non-crystalline InGaZnO4 bearing 6.9 surface OH groups per nm², reaction O-H* + ZrCp(NMe2)3 → O-Zr(C5H5)(NMe2)2* + HNMe2 (first ligand exchange), slab area 1.16 nm² per cell by r2SCAN+rVV10 (remark: one patch of a glass that a learned potential made) => new Zr-O bond length in the product 1.88 Å
monoclinic HfO2(-111) with hydroxyl coverages of 2.3 OH/nm² (terminal) and 2.3 OH/nm² (bridging), reaction O-H* + ZrCp(NMe2)3 → O-Zr(C5H5)(NMe2)2* + HNMe2 (first ligand exchange), periodic surface cell, 1.31 nm² by r2SCAN+rVV10 => length of the newly formed Zr-O bond in the product 2.09 Å